First-principles data

## monoclinic Ge4N4SO (Cm)
r²SCAN results
electron band mass: 0.29 m_e

## monoclinic LaGaTeSe (Pm), superlattice period 4 + 4
GGA-PBEsol results
calculated VBM–CBM gap: 1.21 eV

## orthorhombic BaCaCu2AsSb (Pmm2), superlattice period 2 + 2
r²SCAN results
E_form: -0.82 eV/atom

## TiPtSi2 (Cmcm)
SevenNet-0 (machine-learned potential) results
remark: doubtful: it relaxed to a cell whose proportions differ from the given one's by over 8%
Hill-averaged shear modulus GH: 17.40 GPa
VRH Young's modulus: 49.90 GPa
maximum zone-centre phonon frequency ω_max of the modelled cell: 477.2 cm^-1
polycrystalline Poisson's ratio ν (Hill average): 0.434
vL (polycrystal): 4.382 km s⁻¹
shear sound speed (polycrystalline): 1.494 km s⁻¹

## tetragonal LiCa2CuO4 (P4/mmm)
HSE06 results
E_form: -2.05 eV/atom

## tetragonal SrCdBiH (P4/nmm)
r²SCAN results
remark: doubtful
n at 589 nm: 4.664

## MnCoFe2 (P4/mmm), 1 + 1 superlattice
PBEsol+DMFT results
largest long-lived d-shell local moment in the paramagnetic state: 1.759 μB
largest instantaneous d-electron local moment: 2.527 μB

## orthorhombic Cd4MgHgSe4Te2 (Pmm2), superlattice period 1 + 1
PET-MAD-S 1.6 (machine-learned potential) results
Hill-averaged shear modulus GH: 15.24 GPa
VRH Young's modulus: 40.93 GPa
polycrystalline Poisson's ratio ν (Hill average): 0.343
vL (polycrystal): 3.368 km s⁻¹
shear sound speed (polycrystalline): 1.646 km s⁻¹
Debye temperature from elastic constants: 175.9 K